Computed values

## SiMe4 adsorbed on α-cristobalite SiO2(101) with 2.4 OSiMe3 and 2.4 OH per nm², coverage 0.61 × 10¹⁴ cm⁻², molecular state
RPBE-D3//r2SCAN+rVV10 results
remark: not checked against measurements; distant slab atoms move, so it may depend on the cell's size; one of several forms of this termination
adsorption energy (negative if bound): -0.39 eV

## am-InGaZnO₄, In atom (neighbours O at 2.05, 2.10, 2.11, 2.25, 2.33 and 2.64 Å; nearest metal Zn at 3.12 Å; 3.57 Å from the defect) at interstitial H (charge 0; as H on metal; nearest metals Zn at 1.7 Å, Zn at 2.7 Å, Zn at 2.8 Å, Ga at 2.9 Å and Zn at 3.0 Å)
r2SCAN results
remark: a learned potential made the glass; this method's Ga and In couplings were 30 to 70% too small in two measured radicals; the isotropic part lacks core polarization; this form is never the stable one in HSE06
isotropic ¹¹⁵In hyperfine coupling: -24.8 MHz
principal ¹¹⁵In hyperfine value (smallest in size): -24.6 MHz
principal ¹¹⁵In hyperfine value (middle in size): -24.8 MHz
principal ¹¹⁵In hyperfine value (largest in size): -25.0 MHz